Simulation summary

At the r2SCAN+rVV10 level, TlMgAlCl6 [P312] shows a shortest Al–Cl bond length of 2.33 angstrom, a shortest Mg–Cl bond length of 2.49 angstrom and a shortest Tl–Cl bond length of 3.16 angstrom.
According to r2SCAN+rVV10, Ba2MnP2 [Ibam] has a shortest Mn–P bond length of 2.49 angstrom and a shortest Ba–Mn bond length of 3.29 angstrom.
At the r2SCAN+rVV10 level, PbPdNpSe₃ [P2₁/m] shows a shortest Pd–Se bond length of 2.51 angstrom, a shortest Np–Se bond length of 2.77 angstrom and a shortest Pb–Pd bond length of 2.94 angstrom.
According to r2SCAN, Ag2PdCl2F2 [Cmce] has a shortest Pd–F bond length of 1.97 angstrom, a shortest Pd–Cl bond length of 2.31 angstrom and a shortest Ag–F bond length of 2.37 angstrom.
According to r2SCAN, TlZnP3O9 [Pbcm] has a shortest P–O bond length of 1.49 angstrom, a shortest Zn–O bond length of 2.03 angstrom and a shortest Tl–O bond length of 2.78 angstrom.
At the r2SCAN+rVV10 level, In₃NpCl₇ [Cm] shows a shortest Np–Cl bond length of 2.63 angstrom and a shortest In–Cl bond length of 2.76 angstrom.
At the r2SCAN level, WRu₃ [P-6m2] shows a NN Ru–Ru separation of 2.65 angstrom and a shortest W–Ru bond length of 2.73 angstrom.
At the r2SCAN+rVV10 level, Ta₅Te₈ [C2/m] shows a shortest Ta–Te bond length of 2.72 angstrom.
According to r2SCAN+rVV10, Cs₃YAc₂S₆ [C2/m] has a shortest Y–S bond length of 2.80 angstrom, a shortest Ac–S bond length of 2.99 angstrom and a shortest Cs–S bond length of 3.48 angstrom.
According to r2SCAN+rVV10, K₃NaTl₂Br₆ [C2/m] has a shortest Na–Br bond length of 3.08 angstrom, a shortest K–Br bond length of 3.20 angstrom and a shortest Tl–Br bond length of 3.27 angstrom.
According to r2SCAN, RhV₃S₆ [P-1] has a shortest V–S bond length of 2.36 angstrom and a shortest Rh–S bond length of 2.39 angstrom.
At the r2SCAN+rVV10 level, Ca2LaAgSe4 [P2/m] shows a shortest Ca–Se bond length of 2.93 angstrom, a shortest Ag–Se bond length of 2.97 angstrom and a shortest La–Se bond length of 2.97 angstrom.
According to r2SCAN+U, AgFeGe₂O₆ [C2/c] has a shortest Ge–O bond length of 1.73 angstrom, a shortest Fe–O bond length of 1.94 angstrom and a shortest Ag–O bond length of 2.45 angstrom.
According to r2SCAN, Zr3MnAl3Ge2 [P-62m] has a shortest Mn–Al bond length of 2.53 angstrom, a shortest Al–Ge bond length of 2.63 angstrom and a shortest Zr–Mn bond length of 2.68 angstrom.
According to r2SCAN, La₃Mg₂RuO₉ [P2₁/c] has a shortest Ru–O bond length of 1.95 angstrom, a shortest Mg–O bond length of 1.99 angstrom and a shortest La–O bond length of 2.32 angstrom.
At the r2SCAN+rVV10 level, C₁₀H₁₀N₄O₄S₂ [P2₁/c] shows a shortest H–N bond length of 1.02 angstrom, a shortest C–H bond length of 1.08 angstrom, a shortest C–O bond length of 1.26 angstrom, a shortest C–N bond length of 1.32 angstrom, a NN C–C separation of 1.33 angstrom and a shortest C–S bond length of 1.73 angstrom.
According to r2SCAN, Sc₅Mo [Cm] has a shortest Sc–Mo bond length of 2.71 angstrom and a NN Sc–Sc separation of 3.01 angstrom.
At the r2SCAN level, Pd7AgTe2 [I4/mmm] shows a shortest Pd–Te bond length of 2.65 angstrom, a shortest Pd–Ag bond length of 2.82 angstrom and a NN Pd–Pd separation of 2.82 angstrom.
According to r2SCAN, Sb₂(SO₄)₃ [R-3] has a shortest S–O bond length of 1.45 angstrom and a shortest Sb–O bond length of 2.07 angstrom.
According to r2SCAN+rVV10, C₁₂H₁₃CuN₃O₈ [P-1] has a NN N–N separation of 1.34 angstrom, a NN C–C separation of 1.38 angstrom and a shortest Cu–O bond length of 1.93 angstrom.
At the r2SCAN level, ThAu₂P₂ [P-3m1] shows a shortest Au–P bond length of 2.50 angstrom and a shortest Th–P bond length of 2.96 angstrom.
At the r2SCAN+rVV10 level, K₂NaAs [P6₃/mmc] shows a shortest Na–As bond length of 3.06 angstrom and a NN K–K separation of 3.43 angstrom.
At the r2SCAN+rVV10 level, ordered SrTe₀.₈S₀.₂ [I4/mmm] shows a shortest Sr–S bond length of 3.04 angstrom and a shortest Sr–Te bond length of 3.22 angstrom.
At the r2SCAN+rVV10 level, C13H8CuN4O6 [P-1] shows a shortest O–H bond length of 0.98 angstrom, a shortest C–H bond length of 1.08 angstrom, a shortest C–O bond length of 1.22 angstrom, a shortest C–N bond length of 1.33 angstrom and a shortest Cu–N bond length of 1.96 angstrom.
According to r2SCAN+U, Cs2AgPuI6 [C2/m] has a shortest Ag–I bond length of 3.00 angstrom, a shortest Pu–I bond length of 3.10 angstrom and a shortest Cs–I bond length of 4.01 angstrom.
At the r2SCAN level, CaSO3 [P21/m] shows a shortest S–O bond length of 1.53 angstrom and a shortest Ca–O bond length of 2.46 angstrom.
At the r2SCAN+rVV10 level, SrTeSe3 [Pnma] shows a shortest Te–Se bond length of 2.61 angstrom and a shortest Sr–Se bond length of 3.20 angstrom.
At the r2SCAN+rVV10 level, TlAgSeS [I2₁2₁2₁] shows a shortest Ag–S bond length of 2.50 angstrom, a shortest Tl–S bond length of 2.58 angstrom and a shortest Ag–Se bond length of 2.66 angstrom.
According to r2SCAN, Ca₃MgSn₂ [Ibam] has a shortest Mg–Sn bond length of 3.04 angstrom and a shortest Ca–Sn bond length of 3.12 angstrom.
At the r2SCAN+U level, RbCuCrF6 [C2] shows a shortest Cu–F bond length of 1.88 angstrom, a shortest Cr–F bond length of 1.89 angstrom and a shortest Rb–F bond length of 2.85 angstrom.
At the r2SCAN level, TiV6Cr2 [C2/m] shows a shortest V–Cr bond length of 2.47 angstrom and a shortest Ti–Cr bond length of 2.66 angstrom.
At the r2SCAN level, CuAl2-type Mo₂B shows a NN B–B separation of 2.37 angstrom and a shortest Mo–B bond length of 2.38 angstrom.